Calculated properties

Pt in place of one Ti atom 0.4 Å below the Si/Ti-terminated TiSi(210) surface (axes b < c < a) was studied in rev-vdW-DF2 (remark: this method missed its lab check on pure metals), where its substitution energy (Pt taken from solid Pt, Ti returned to solid Ti) equals -0.01 eV and its segregation energy (from the like site 5.1 Å deep, negative if this site is favored) equals -1.75 eV.
Within r²SCAN+rVV10 on rescaled rev-vdW-DF2 geometries, Rh in place of one Mo atom 4.6 Å below the Si-terminated hexagonal MoSi2(10-11) surface (remark: the same calculation in rev-vdW-DF2 missed its lab check on pure metals) is found to have a substitution energy (Rh taken from solid Rh, Mo returned to solid Mo) of 0.39 eV.
Within BEEF-vdW on rescaled rev-vdW-DF2 geometries, Sb substituted for a single top-layer Si atom at the Si/Ti-terminated (131) face of C54-structured TiSi2 (axes chosen so that a < b < c) (remark: the same calculation in rev-vdW-DF2 missed its lab check on pure metals) is found to have a substitution energy (Sb taken from gaseous SbH3 minus 3/2 H2, Si returned to solid Si) of -1.76 eV and a segregation energy (from the like site 4.6 Å deep, negative if this site is favored) of -1.63 eV.
H in place of one Ru atom 0.7 Å below the Ru(10-10) surface (H sits at the side of the vacancy, whose formation is included) was studied in rev-vdW-DF2 (remark: this method missed its lab check on pure metals), where its substitution energy (H taken from gaseous ½ H2, Ru returned to solid Ru) equals 1.15 eV and its segregation energy (from the like site 4.6 Å deep, negative if this site is favored) equals -1.41 eV.